DFT results

At the SG4 level, Ti6ZnTe2 (space group P-62m) shows a formation enthalpy of -0.4 eV/atom.
According to PBEsol, rhombohedral ordered In<sub>0.8</sub>Al<sub>0.2</sub>P<sub>0.8</sub>Sb<sub>0.2</sub> (space group R3m, rhombohedral) (remark: doubtful: two programs disagree under PBEsol) has a lattice thermal conductivity κ<sub>L</sub> along c at 300 K of 2.985 W/m·K.
According to LDA, orthorhombic W<sub>2</sub>TaMo<sub>3</sub> (space group Cmm2, orthorhombic) has an electronic DOS in a window of about ±0.2 eV centered on the Fermi energy of 0.479 states/eV per atom.
At the rVV10 level, trigonal Hf<sub>3</sub>PtSe<sub>8</sub> (space group P-3m1, trigonal) (+0.8% biaxial strain in the (0001) plane) shows a lowest ω<sub>opt</sub>(Γ) (< 0 if imaginary) of 15.69 cm^-1.
According to PET-MAD-S 1.6 (machine-learned potential), Ru2Al3 (space group I4/mmm) (-3% biaxial strain in the (110) plane) (remark: without LO-TO splitting) has a highest optical phonon frequency at Γ of 451 cm^-1.
At the TPSS level, tetragonal Zn<sub>2</sub>Cu (space group P4/nmm, tetragonal) (-2.4% biaxial strain in the (001) plane) shows an electronic DOS in a window of about ±0.2 eV centered on the Fermi energy of 0.219 states/eV per atom.
According to RS-DDH, monoclinic Tl<sub>3</sub>In<sub>2</sub>Cl<sub>2</sub>Br<sub>3</sub> (space group Cm, monoclinic) (+1.2% biaxial strain in the (001) plane) has a calculated E<sub>gap</sub> of 3.2 eV.
According to r²SCAN, rhombohedral ordered Mg<sub>0.5</sub>Hg<sub>0.25</sub>Zn<sub>0.25</sub>Te (space group R3m, rhombohedral) (remark: doubtful) has a directionally averaged lattice thermal conductivity κ<sub>L</sub> at 300 K of 2.285 W/m·K, a lattice thermal conductivity κ<sub>L</sub> along c at 300 K of 1.000 W/m·K and an orientation-averaged phonon thermal conductivity at 300 K for isotopically pure material of 2.337 W/m·K.
At the PBEsol level, scheelite-type CaMoO4 (space group I41/a) shows a single-crystal elastic constant C44 of 33.00 GPa, a Poisson's ratio (Voigt–Reuss–Hill average) of 0.306, a polycrystalline longitudinal elastic wave velocity v<sub>l</sub> of 5.498 km s⁻¹, a speed of sound (shear waves, polycrystal) of 2.905 km s⁻¹ and a Debye temperature from elastic constants of 413.4 K. In experiments on it, the C44 is 36.9 GPa (tetragonal 4/m, single crystal), the Poisson's ratio is 0.286 (tetragonal, single crystal, 298 K, Hill average of single-crystal constants, adiabatic, ultrasonic pulse), the longitudinal speed of sound is 5.634 km/s (293 K, Hill average from single-crystal elastic constants), the transverse speed of sound is 3.066 km/s (tetragonal, single crystal, 298 K, Hill average of single-crystal constants, adiabatic, ultrasonic pulse) and the Debye temperature is 432.8 K (298 K, from elastic constants, Hill average from single-crystal elastic constants, ultrasonic pulse).
At the N12-SX level, rhombohedral CaAl<sub>2</sub>As<sub>2</sub> (space group R-3m, rhombohedral) shows a calculated E<sub>gap</sub> of 0.6 eV.
At the PBEsol level, HfZrZnAg (space group P4mm) (on the lattice of HfZrAuAg) shows an electronic DOS in a window of about ±0.2 eV centered on the Fermi energy of 0.390 states/eV per atom, an average v<sub>F</sub> of 4.891 10⁵ m/s, a direction-averaged ω<sub>p</sub> of 3.724 eV, an ab-plane unscreened plasma frequency of 4.304 eV, a c-axis unscreened plasma energy of 2.132 eV and an orientationally averaged ρλ figure of merit of 19.55 10⁻¹⁶ Ω m².
At the HSEsol level, rhombohedral Al<sub>6</sub>TeO<sub>12</sub> (space group R-3, rhombohedral) shows a single-crystal elastic constant C13 of 174.5 GPa, a single-crystal elastic constant C33 of 375.6 GPa, a single-crystal elastic constant C44 of 162.0 GPa, a Poisson's ratio (Voigt–Reuss–Hill average) of 0.276, a polycrystalline longitudinal elastic wave velocity v<sub>l</sub> of 9.400 km s⁻¹ and a speed of sound (shear waves, polycrystal) of 5.229 km s⁻¹.
According to PBEsol+D3(BJ), Hg2Zn4TeSSe4 (space group C2) (+1.2% shear strain between [100] and [010]) has a calculated E<sub>gap</sub> of 0.2 eV.
At the WC level, Ti3Pd2 (space group I4/mmm) shows a calculated E<sub>gap</sub> of 0.0 eV.
According to PBEsol, Sr2CuGe (space group Amm2) has a B<sub>0</sub> of 36 GPa.
At the BEEF-vdW level, orthorhombic RuAu<sub>3</sub> (space group Cmmm, orthorhombic) shows a lowest ω<sub>opt</sub>(Γ) (< 0 if imaginary) of 39.57 cm^-1.
At the SG4 level, orthorhombic TiIr<sub>2</sub> (space group Cmmm, orthorhombic) shows a formation enthalpy of -0.8 eV/atom.
At the PBEsol level, orthorhombic La<sub>2</sub>AlSi (space group Amm2, orthorhombic) (remark: without LO-TO splitting) shows a highest optical phonon frequency at Γ of 342 cm^-1.
According to PBEsol, orthorhombic K<sub>2</sub>CaH<sub>3</sub>F (space group Immm, orthorhombic) has a cell volume per atom of 19 Å³/atom.
According to PBEsol, rhombohedral NaPCO (space group R-3, rhombohedral) has a lowest ω<sub>opt</sub>(Γ) (< 0 if imaginary) of 54.10 cm^-1, a ⟨ε<sub>∞</sub>⟩ of 2.913, a long-wavelength index of refraction (isotropic average) of 1.707 and a birefringence (n<sub>e</sub> − n<sub>o</sub>) of -0.001.
At the HISS level, Sn2PtS3Se3 (space group P3m1) (-1.2% uniaxial strain along [0001]) shows a calculated smallest direct gap of 2.131 eV.
At the MACE-MPA-0 (machine-learned potential) level, Ba3SrBi2O (space group Immm) shows a B<sub>0</sub> of 31 GPa.
According to PBEsol, tetragonal BeZnSe<sub>2</sub> (space group P-4m2, tetragonal) (remark: without LO-TO splitting) has a highest optical phonon frequency at Γ of 516 cm^-1.
At the HSE06 level, monoclinic ordered GeS<sub>0.5</sub>Te<sub>0.5</sub> (space group Cm, monoclinic) (+1% biaxial strain in the (100) plane) shows a calculated E<sub>gap</sub> of 1.0 eV.